Calculated properties

G0W0@ωB97X-D3(BJ)//ωB97X-D3(BJ) predicts that gaseous Cu(nacnac)(NH3) (name: ammine(N,N'-dimethyl-2,4-pentanediiminato)copper) (remark: not checked against measurements) has a binding energy of occupied level 25, counted from the highest, with levels of like energy grouped of 21.9 eV, a binding energy of occupied level 26, counted from the highest, with levels of like energy grouped of 22.9 eV, a binding energy of occupied level 27, counted from the highest, with levels of like energy grouped of 23.5 eV, a binding energy of occupied level 28, counted from the highest, with levels of like energy grouped of 27.1 eV and a binding energy of occupied level 29, counted from the highest, with levels of like energy grouped of 29.0 eV.